hydroxylated (101) surface of α-cristobalite SiO2 with 4.9 single silanol groups nm⁻², etch step (*O)3SiF + CH2F2(g) → (*O)2SiF2 + *OCH2F (CH2F2 breaking the Si-O back bond), 1.63 nm² slab cell | rev-vdW-DF2//r2SCAN+rVV10 (remark: not checked against measurements) | initial-state adsorption energy E_ads (negative values indicate binding): -0.34 eV | reaction energy from the separated reactants to the product: 0.38 eV
non-polar orthorhombic (Pbcn) Hf0.5Zr0.5O2 with Sn on 18.8% of the cation sites, stress-free, one quasi-random Hf13Zr13Sn6O64 cell | r2SCAN+rVV10 (remark: not checked against measurements) | energy difference from the polar Pca2_1 phase, E − E(Pca2_1): 14.3 meV per formula unit
clean Ru(0001), surface Ru atom (bonded to 9 Ru, and to O and C of the adsorbate; level with the adsorbate-free surface's top heavy atom) beside reacted tricarbonyl(2,3-dimethylbutadiene)ruthenium (split into C8H10O2Ru (on Ru) and CO (on Ru)), surface coverage 0.99 nm⁻² | PBEsol ΔSCF on r2SCAN+rVV10 geometries (remark: its lab check passed, but had no case like this; other products may be lower) | Ru 3d5/2 binding energy (referenced to the Fermi level, calibrated to one measured line): 279.89 eV | Ru 3d5/2 core-level shift with respect to the substrate line: -0.11 eV
surface reaction TaF5_ads + Si_ads → TaF4_ads + SiF_ads on Si-terminated TaSi2(10-12) | harmonic transition-state theory on RPBE//rev-vdW-DF2 | log10 of the forward rate constant in s⁻¹ at 200 °C, per site at unit coverages: 2.7 | log10 of the forward rate constant in s⁻¹ at 300 °C, per site at unit coverages: 4.4 | log10 of the forward rate constant in s⁻¹ at 400 °C, per site at unit coverages: 5.6 | base-10 logarithm of the per-site reverse rate constant in s⁻¹ at 300 °C and unit coverages: 0.8
gas-phase dissociative ionization e⁻ + B(tBu)Cl2 → B(tBu)Cl + Cl⁺ + 2 e⁻ | CCSD(T)//ωB97X-D3(BJ) (remark: not checked against measurements) | 0 K thermochemical threshold energy: 18.09 eV
aqueous Si-H at a corner of a ten-atom cage cut from silicon and capped with H, as on a (111) face, before any attack on the bond shown by the dash | B3LYP-D4/C-PCM | silicon–hydrogen separation along the bond to the leaving group: 1.492 Å
clean Mo(110), B atom (in BCl; bonded to Cl, and to 4 Mo of the surface) of reacted BCl3 (split into BCl (on Mo) and 2 × Cl (on Mo)), surface coverage 0.89 nm⁻² | r2SCAN ΔSCF on r2SCAN+rVV10 geometries (remark: not checked against measurements; other products may be lower) | ΔBE(B 1s) vs. B bonded to 3 Cl in gas-phase BCl3, after adding the work function Φ of the adsorbate-free surface: -6.96 eV | initial-state contribution to ΔCEBE(B 1s) w.r.t. B bonded to 3 Cl in an isolated BCl3 molecule, with the work function φ of the adsorbate-free slab added: -3.01 eV | B 1s binding-energy shift due to final-state effects, relative to boron bonded to 3 chlorine atoms in gaseous BCl3, after adding the work function of the surface without adsorbates: -3.95 eV
wurtzite ZnO alloyed with Be at 41.7% of the cation sites, zero pressure, single Zn28Be20O48 SQS realization, uniform (no nucleation or domain walls) switching through the layered hexagonal structure | LDA (remark: the same calculation in r2SCAN+rVV10 missed its lab check; real films switch at far lower fields) | ideal coercive field from the steepest point of the switching energy profile, forward: 32.4 MV/cm | homogeneous-switching coercive field from the path's steepest slope, backward: 33.5 MV/cm